Within r2SCAN on r2SCAN+rVV10 geometries, an O atom (in C8H19MoN2O; bonded to H and Mo; accepting an H bond from O) of the adsorbed product of the step O-Mo(NtBu)2(NMe2)* + H2O → O-Mo(NtBu)2(OH)* + HNMe2 (earlier: Mo(NtBu)2(NMe2)2 binds at O-H and loses NMe2 as HNMe2) on (101) face of alpha-cristobalite SiO2 carrying 4.9 hydroxyls per square nanometre as single silanols (coverage 0.61 per nm²) (remark: the product may have lower forms) is found to have a Bader charge of O (ground state) of -1.21 e, a Bader charge of O (with the core hole, counting its charge) of -0.81 e and an adsorbate's gain of Bader electrons with the core hole (which overstates the charge transfer) of 0.15.
Within r2SCAN on r2SCAN+rVV10 geometries, an O atom (in C13H17HfO; bonded to C and Hf, and to Hf of the surface) of the adsorbed product of the step O-H* + Hf(MeCp)2Me(OMe) → O-Hf(MeCp)2(OMe)* + CH4 on hydroxylated monoclinic HfO2(-111), with 2.3 terminal OH and 2.3 bridging OH per nm² (coverage 0.76 per nm²) (remark: the product may have lower forms) is found to have a Bader charge of O (ground state) of -1.23 e, a Bader charge of O (with the core hole, counting its charge) of -0.73 e and an adsorbate's gain of Bader electrons with the core hole (which overstates the charge transfer) of 0.18.
An O atom (in CH2O2; bonded to C, and to Si of the surface) of reacted HCOOH (inserted into a surface Si-Si bond) on (2×1)-reconstructed Si(100) surface with each dimer atom capped by one Cl (coverage 0.85 per nm²) was studied in r2SCAN on r2SCAN+rVV10 geometries (remark: other products may be lower), where its Bader charge of O (ground state) equals -1.39 e, its Bader charge of O (with the core hole, counting its charge) equals -0.82 e and its adsorbate's gain of Bader electrons with the core hole (which overstates the charge transfer) equals 0.34.
A pair made of H in an interstitial position and F substituting for O in corundum (alumina) (charge 0, atom: O with 4 Al at 1.89 to 2.02 Å, 2.6 Å from the defect) was studied in r²SCAN, where its Bader charge of O (ground state) equals -1.67 e and its change in the Bader charge of O (from the perfect crystal) equals 0.00 e.